Computed values

Compound; Case; Method; Remark; Harmonic wavenumber of the guest with the glass held still (highest mode) [cm-1]; Harmonic wavenumber of the guest with the glass held still (2nd highest mode) [cm-1]
ordinary-density a-SiO₂ constructed with a bond-switching algorithm; one Ar atom, at the transition state in the bottleneck of one simulation cell, within a ring of 7 Si and 7 O, centered 2.33 Å from the nearest atom of the unperturbed glass, shortest contact Ar···O 2.58 Å; r²SCAN+rVV10; the glass is a bond-switching model; 230; 190